Simulation summary

Sc2GeTe4 in C2/m was studied in DFT-r2SCAN, where its total magnetic moment per atom equals 0.00 μ_B/atom.